Computed values

B2GP-PLYP-D3(BJ)//ωB97X-D3(BJ) run on dissociative electron capture by gaseous CH2FO to give CH2F + O⁻, parent molecule: fluoromethoxy radical (remark: not checked against measurements) finished: thermochemical threshold at 0 K = 2.85 eV
ωB97M-V//ωB97X-D3(BJ) run on dissociative electron capture by gaseous TaCl4(OAc) to give TaCl3(OAc) + Cl⁻ (remark: not checked against measurements) finished: thermochemical threshold at 0 K = 0.19 eV
B2GP-PLYP-D3(BJ)//ωB97X-D3(BJ) run on dissociative electron ionisation of an isolated RuF2(CO)2 molecule into RuF(CO)2⁺, atomic fluorine and 2 outgoing electrons (remark: not checked against measurements; a ground state's spin is unsure) finished: thermochemical threshold at 0 K = 12.55 eV
B2GP-PLYP-D3(BJ)//ωB97X-D3(BJ) run on electron-impact cracking of TaCl4(OSiH3) gas to TaCl4⁺ + SiH3O + 2e⁻ (remark: not checked against measurements) finished: thermochemical threshold at 0 K = 11.97 eV
r²SCAN-D4//ωB97X-D3(BJ) run on dissociative electron attachment to gas-phase OsOCl yielding OsO⁻ + Cl (remark: not checked against measurements) finished: thermochemical threshold at 0 K = 2.60 eV
B2GP-PLYP-D3(BJ)//ωB97X-D3(BJ) run on dissociative electron ionisation of an isolated WO(OH) molecule into W(OH)⁺, atomic oxygen and 2 outgoing electrons (remark: not checked against measurements) finished: thermochemical threshold at 0 K = 15.17 eV
ωB97M-V//ωB97X-D3(BJ) run on gas-phase dissociative electron attachment e⁻ + SnCl(OEt) → Sn(OEt)⁻ + Cl (remark: not checked against measurements) finished: thermochemical threshold at 0 K = 3.28 eV
ωB97M-V//ωB97X-D3(BJ) run on gas-phase dissociative ionization e⁻ + GeHMe2Cl → GeHMe2⁺ + Cl + 2 e⁻ (remark: not checked against measurements) finished: thermochemical threshold at 0 K = 11.07 eV
ωB97M-V//ωB97X-D3(BJ) run on dissociative electron capture by gaseous SiClBr2 to give SiClBr + Br⁻ (remark: not checked against measurements) finished: thermochemical threshold at 0 K = -1.26 eV
PBE0-D3(BJ)//ωB97X-D3(BJ) run on gas-phase dissociative electron attachment e⁻ + MoOCl(NEt2) → MoCl(NEt2)⁻ + O (remark: not checked against measurements; a ground state's spin is unsure) finished: thermochemical threshold at 0 K = 5.25 eV
B2GP-PLYP-D3(BJ)//ωB97X-D3(BJ) run on gas-phase dissociative ionization e⁻ + RuMeF3 → RuF3⁺ + CH3 + 2 e⁻ (remark: not checked against measurements; a ground state's spin is unsure) finished: thermochemical threshold at 0 K = 12.64 eV
B2GP-PLYP-D3(BJ)//ωB97X-D3(BJ) run on dissociative electron attachment to gas-phase TaOF yielding TaF⁻ + O (remark: not checked against measurements) finished: thermochemical threshold at 0 K = 7.47 eV
r²SCAN-D4//ωB97X-D3(BJ) run on dissociative electron capture by gaseous GeF2I2 to give GeF2I + I⁻ (remark: not checked against measurements) finished: thermochemical threshold at 0 K = -0.53 eV
CCSD(T)//ωB97X-D3(BJ) run on H⁻ + SnHBr2⁺ ion-pair channel of gas-phase SnH2Br2 under electron impact (remark: not checked against measurements) finished: thermochemical threshold at 0 K = 10.24 eV
r²SCAN-D4//ωB97X-D3(BJ) run on gas-phase dissociative ionization e⁻ + SiCl3(OPh) → SiCl3 + OPh⁺ + 2 e⁻ (remark: not checked against measurements) finished: thermochemical threshold at 0 K = 12.63 eV
r²SCAN-D4//ωB97X-D3(BJ) run on gas-phase ion-pair formation e⁻ + ZnCl(NEtMe) → ZnCl⁻ + NEtMe⁺ (rearranged) + e⁻ (remark: not checked against measurements) finished: thermochemical threshold at 0 K = 6.01 eV
PBE0-D3(BJ)//ωB97X-D3(BJ) run on gas-phase dissociative ionization e⁻ + GeMe3(Me-amd) → GeMe2(Me-amd)⁺ + CH3 + 2 e⁻, Me-amd: N,N'-dimethylacetamidinato (remark: not checked against measurements) finished: thermochemical threshold at 0 K = 7.56 eV
r²SCAN-D4//ωB97X-D3(BJ) run on process e⁻ + SiH2(CO) → SiH2⁻ + CO (DEA, gas phase) (remark: not checked against measurements) finished: thermochemical threshold at 0 K = 0.13 eV
CCSD(T)//ωB97X-D3(BJ) run on the gas-phase dissociative ionization e⁻ + CHClI2 → CClI2⁺ + H + 2 e⁻ finished: thermochemical threshold at 0 K = 11.50 eV
PBE0-D3(BJ)//ωB97X-D3(BJ) run on the gas-phase dissociative electron attachment e⁻ + BMe2Cl → BMe2 + Cl⁻ (remark: not checked against measurements) finished: thermochemical threshold at 0 K = 1.76 eV
ωB97M-V//ωB97X-D3(BJ) run on gas-phase ion-pair formation e⁻ + Hf(NH2)(NMe2)2 → Hf(NMe2)2⁺ + NH2⁻ + e⁻ (remark: not checked against measurements) finished: thermochemical threshold at 0 K = 9.41 eV
r²SCAN-D4//ωB97X-D3(BJ) run on the gas-phase ion-pair formation e⁻ + dmap → (CH3)2NCH2CHCH3⁺ (rearranged) + O⁻ + e⁻, parent molecule: 1-dimethylamino-2-propoxyl radical (remark: not checked against measurements) finished: thermochemical threshold at 0 K = 7.68 eV
r²SCAN-D4//ωB97X-D3(BJ) run on Cl⁻ + AsClBr⁺ ion-pair channel of gas-phase AsCl2Br under electron impact (remark: not checked against measurements) finished: thermochemical threshold at 0 K = 8.09 eV
r²SCAN-D4//ωB97X-D3(BJ) run on gas-phase ion-pair formation e⁻ + AlCl2(NHMe) → AlCl(NHMe)⁺ + Cl⁻ + e⁻ (remark: not checked against measurements) finished: thermochemical threshold at 0 K = 8.76 eV